When HgSiSe3 in Cm (at 1.5 GPa) is calculated with r2SCAN, the electronic density of states near the Fermi level (within about 0.2 eV) is 0.036 states/eV per atom. We ran r2SCAN on HfZr₃O₈ in Amm2 (biaxially strained by -2% in the (001) plane) and found that its CBM effective mass is 0.93 m_0. When Si₈C₃Ge₅ in Cm (biaxially strained by +2.4% in the (001) plane) is calculated with PBEsol, the cell length a is 24.43 Å, the b-axis lattice constant is 3.599 Å, the lattice parameter c is 6.178 Å, the density ρ is 3.830 g cm⁻³, the mean nearest-neighbor separation is 2.139 Å and the shortest C nearest-neighbour distance is 1.921 Å. When MgFeTe₂ in P3m1 is calculated with PET-OMat-S (machine-learned potential), the G_H is 10.31 GPa, the VRH Young's modulus is 28.38 GPa, the C11 is 56.15 GPa, the C12 is 34.46 GPa, the C13 is 26.06 GPa and the C33 is 60.57 GPa. We ran PBE+D3(BJ) on Bi₂Sb₄Te₉ in P3̄m1 (biaxially strained by -1.5% in the (0001) plane) and found that its average volume per atom is 32 A^3/atom. We ran PBEsol on NbRhCoAg in Pmmm and found that its average volume per atom is 14 A^3/atom. We ran PBE on Ta₃WC₂ in P3̄m1 (P3̄m1 ordering, 12% unlike pairs) (remark: doubtful: it includes the strain energy of another functional's geometry) and found that its E_f is -0.5 eV/atom. When TiVO₄ in I4̄m2 (Imm2 starting structure) is calculated with PBEsol, the E_f is -2.7 eV/atom. We ran r²SCAN0 on Hf₃SnO₈ in P4̄m2 and found that its theoretical electronic band gap is 5.3 eV. When CdHgZnTe₃ in Cm is calculated with Stillinger-Weber (force field), the G_H is 17.82 GPa, the VRH Young's modulus is 47.30 GPa, the polycrystalline Poisson's ratio ν (Hill average) is 0.327, the longitudinal acoustic velocity (polycrystalline average) is 3.239 km s⁻¹, the transverse elastic wave velocity in the polycrystal is 1.643 km s⁻¹ and the Debye temperature from elastic constants is 172.9 K. We ran MACE-MPA-0+D3(BJ) (machine-learned potential) on spinel cadmium thioaluminate in Fd3̄m and found that its E_f is -1.1 eV/atom. We ran PET-OMat-S+D3(BJ) (machine-learned potential) on Mo₄Te₃S₅ in Cm (biaxially strained by -1.5% in the (100) plane) and found that its average volume per atom is 20 A^3/atom. When BeTeO4 in I-4 is calculated with LAK, the CBM effective mass is 0.60 m_0. We ran PBE on SrPbTi₂O₆ in P4/mmm (biaxially strained by -0.5% in the (001) plane) and found that its theoretical E_g (direct) is 2.035 eV. When hafnium silicate (HfSiO₄) in Cmmm ((001)-plane biaxial strain: +2.4%, cell clamped out of plane) is calculated with PBE, the mean nearest-neighbor separation is 1.897 Å, the shortest Hf nearest-neighbour distance is 2.067 Å and the maximum first-shell bond length around hafnium is 2.178 Å. When SbTe3 in R3m is calculated with PBEsol, the average volume per atom is 30 A^3/atom.